First-principles data

Ti12Al6C5N (space group P-31m) by PBEsol -> electronic DOS in a window of about ±0.4 eV centered on the Fermi energy 0.393 states/eV per atom, mixing energy relative to Ti₂AlN and Ti₂AlC in the P63/mmc structure -5.784 meV atom⁻¹
Nb₅Ir₄Zn (space group P4/mmm), point defect V(Ir)[0] (site 2 of 2), pure-element reservoirs, 40-atom supercell by BEEF-vdW (remark: doubtful: it includes the strain energy of another functional's geometry) -> E_f 2.99 eV
rock-salt plutonium monobismuthide, (110) face, film thickness 6.7 Å by PBEsol+SOC (remark: not the ground state) -> surface energy per unit area 1.04 J m-2
Ba₄Ga₂O (space group P2₁/m), point defect V(Ga)[0] (6-fold site), cell size N_atoms = 28 by r²SCAN -> average outward relaxation of the first-neighbor shell around the defect 0.223 angstrom, maximum host-atom displacement 0.234 angstrom
Zr5C4N (space group Immm), neutral C vacancy (site 2 of 2), 30-atom cell, from the pure elements by r²SCAN -> E_f 1.60 eV
chalcostibite CuSbS2 (space group Pnma), Ti substituting for Cu, 1 in 8 by r2SCAN+rVV10 (remark: doubtful: it includes the strain energy of another functional's geometry) -> substitutional energy -0.61 eV
Ca₂RhPdSn₄ (space group Amm2), point defect Ca(Rh)[0], cell size N_atoms = 32 by r2SCAN+SOC -> electronic DOS in a window of about ±0.4 eV centered on the Fermi energy 0.383 states/eV per atom
CaCoCuGe₂ (space group I-4m2), point defect Ge(Co)[0], cell size N_atoms = 25 by HSE06 (remark: doubtful: the cells may be in different spin or electronic states, so their differences needn't come from the stated change) -> electronic DOS in a window of about ±0.4 eV centered on the Fermi energy 0.231 states/eV per atom, spin polarization near the Fermi level 5.58 %, total magnetization of the cell 6.449 μ_B, largest local magnetic moment (spin contribution) 1.709 μ_B
IrAl₃ (space group P6₃/mmc), point defect Hg(Al) (3-fold site), dopant: Hg, 1.85% by PBEsol -> electronic DOS in a window of about ±0.4 eV centered on the Fermi energy 0.213 states/eV per atom
Sr₂SnSb₂ (space group P4/mbm), (100) face, film thickness 4.1 Å by PBEsol -> electronic DOS in a window of about ±0.2 eV centered on the Fermi energy 1.276 states/eV per atom
tin ditelluride (SnTe₂) (space group Pa-3), (110) face, film thickness 7.9 Å by LDA (remark: doubtful: it includes the strain energy of another functional's geometry) -> surface energy per unit area 0.37 J m-2
In₇P₄As₂Sb (space group Cm), point defect In(P)[0] (site 4 of 4), cell size N_atoms = 42 by HSE06 (remark: doubtful: the moment doesn't fit the electron count, so bands are partly filled on this k-mesh) -> theoretical energy separation between the highest filled and lowest empty states 0.000 eV, total magnetization of the cell 1 μ_B, largest local magnetic moment (spin contribution) 0.126 μ_B
Ti₂Co₃Si (space group P6₃/mmc), point defect Hf(Ti), 1 out of 12 by r²SCAN -> electronic DOS in a window of about ±0.4 eV centered on the Fermi energy 0.939 states/eV per atom
calcium metaplumbate (CaPbO₃) (space group Pnma), (001) face, film thickness 5.7 Å by MS0 -> electron affinity (EA) 3.97 eV
NbRu₃ (space group I4/mmm), (100) face, film thickness 5.8 Å by r²SCAN -> surface energy per unit area 2.96 J m-2
8H-silicon carbide, point defect Cl(C) (site 3 of 4), dopant: Cl, 3.12% by r²SCAN (remark: doubtful: the cell, or its vacuum, may be too small for this result) -> average bond length at the dopant site (4 nearest neighbors) 2.357 angstrom, relative change in volume per atom 1.896 %